Calculations on manganese pyrovanadate (P-31m) with r2SCAN+U yield a mass per unit volume of 3.27 g cm⁻³ and an E_compound − E_competing phases of 17 meV/atom. In experiments on Mn2V2O7 (thortveitite type, C2/m), the density is 3.8 g/cm³ (X-ray).

With r2SCAN, we obtain for NbZrN3 (R3c) a mass per unit volume of 6.14 g cm⁻³ and a cohesive energy E_c of 6.67 eV atom⁻¹.

With r2SCAN, we obtain for AlSiP3 (Pnma) a mass per unit volume of 2.76 g cm⁻³, an E_compound − E_competing phases of 12 meV/atom and a cohesive energy E_c of 4.06 eV atom⁻¹.

With r2SCAN, we obtain for AlIr2Tb2 (Immm) a mass per unit volume of 12.00 g cm⁻³ and a density of states at the Fermi level of 0.451 per eV per atom.

Calculations on PNH3Br3 (C2/m) with r2SCAN+D4 yield a mass per unit volume of 2.94 g cm⁻³.

With r2SCAN+rVV10, we obtain for TlY2AsSe2 (R-3m) a mass per unit volume of 6.19 g cm⁻³ and an E_compound − E_competing phases of 30 meV/atom.

With r2SCAN, we obtain for FeK2O3F (P-3m1) a mass per unit volume of 2.71 g cm⁻³ and a cohesive energy E_c of 4.05 eV atom⁻¹.

Calculations on D023 Pd3Mn (I4/mmm) with PBE yield a mass per unit volume of 10.30 g cm⁻³, an E_compound − E_competing phases of -21 meV/atom, a cohesive energy E_c of 3.98 eV atom⁻¹ and a density of states at the Fermi level of 0.91 per eV per atom.

Calculations on CuCaAsF (P4/nmm) with r2SCAN yield a mass per unit volume of 5.02 g cm⁻³, an E_compound − E_competing phases of 30 meV/atom, a cohesive energy E_c of 4.35 eV atom⁻¹ and a density of states at the Fermi level of 0.32 per eV per atom.

With r2SCAN, we obtain for ZnNi2Ge (Fm-3m) a mass per unit volume of 8.99 g cm⁻³, an E_compound − E_competing phases of 48 meV/atom, a cohesive energy E_c of 3.87 eV atom⁻¹ and a density of states at the Fermi level of 0.44 per eV per atom.

Calculations on Bi2RbF7 (C2/m) with r2SCAN+rVV10 yield a mass per unit volume of 6.33 g cm⁻³, an E_compound − E_competing phases of 50 meV/atom and a cohesive energy E_c of 3.93 eV atom⁻¹.

Calculations on Mg2GeTeBr4 (P-3m1) with r2SCAN+rVV10 yield a mass per unit volume of 4.32 g cm⁻³, an E_compound − E_competing phases of 9 meV/atom and a cohesive energy E_c of 3.31 eV atom⁻¹.

With r2SCAN+rVV10, we obtain for beta-tin-type indium(III) antimonide a mass per unit volume of 7.25 g cm⁻³, an E_compound − E_competing phases of 155 meV/atom, a cohesive energy E_c of 2.77 eV atom⁻¹ and a density of states at the Fermi level of 0.38 per eV per atom. In experiments on InSb (F-43m), the density is 5.76 g/cm³ (single crystal) and the cohesive energy is 542 kJ/mol (heats of formation).

Calculations on KBaUTe3 (C2/m) with PBE yield a mass per unit volume of 5.62 g cm⁻³, an E_compound − E_competing phases of 27 meV/atom, a cohesive energy E_c of 3.86 eV atom⁻¹ and a density of states at the Fermi level of 0.53 per eV per atom.

With r2SCAN, we obtain for Be2PN3 (Imm2) a mass per unit volume of 3.25 g cm⁻³, an E_compound − E_competing phases of 18 meV/atom and a cohesive energy E_c of 5.38 eV atom⁻¹.

With r2SCAN, we obtain for lithia (Pnma) a mass per unit volume of 2.19 g cm⁻³, an E_compound − E_competing phases of 89 meV/atom and a cohesive energy E_c of 3.89 eV atom⁻¹. Experiment gives Li2O (Fm-3m) a cohesive energy of 4.01 eV per atom (heats of formation). Experiment gives Li2O (fluorite, Fm-3m) a density of 2.01 g/cm³ (X-ray).